First-principles data

Task: estimate the r2SCAN meta-GGA result for an O atom (neighbours Ga at 1.85 Å (which has 4 O), Ga at 1.85 Å (4 O), In at 2.21 Å (5 O); 3.04 Å from the defect) at an O vacancy (charge +1; the missing O was bonded to 1 In and 3 Zn; nearest metals Zn at 1.9 Å, Zn at 2.1 Å, In at 2.1 Å, Zn at 2.5 Å and Ga at 3.3 Å) in glassy InGaZnO4 (remark: not checked against measurements; a learned potential made the glass; it may ionize in a larger cell; this form is never the stable one in HSE06).
Answer: ¹⁷O isotropic hfcc -40.3 MHz, principal value of A(¹⁷O) with the smallest magnitude -33.6 MHz, ¹⁷O hyperfine coupling A_yy (intermediate-magnitude principal value) -33.7 MHz and largest-magnitude principal value of the ¹⁷O hyperfine tensor -53.4 MHz